Simulation summary

Calculations on an O atom (bonded to H and O, and to Al of the surface) of intact adsorbed H2O2 on bare α-Al2O3(0001) (coverage 0.73 per nm²) with r²SCAN+rVV10 yield an O–H bond length of 0.98 Å, an O–O bond length of 1.46 Å, a d(O–Al_surf) of 1.93 Å and a height z (z = 0 at the top heavy atom of the adsorbate-free surface) of 2.1 Å. Calculations on a surface O atom (bonded to H and Si, and to Zr of the adsorbate; level with the adsorbate-free surface's top heavy atom) beside reacted Zr(NMe2)4 (turned into C8H26N4Zr (with H2 from the slab, on O)) on α-cristobalite SiO2(101) with 4.9 Q³ silanols/nm² (surface coverage 0.61 nm⁻²) with r²SCAN+rVV10 (remark: other products may be lower) yield an O–H bond length of 0.96 Å, an O–Si bond length of 1.66 Å and an interatomic distance of the O-Zr bond (substrate to adsorbate) of 2.56 Å.